DFT results

formula  space group  case  theory  volume [Å³/atom]
Y4AsP2Sb  Imma  Imma order with 46% unlike pairs  MACE-MPA-0 (machine-learned potential)  25.0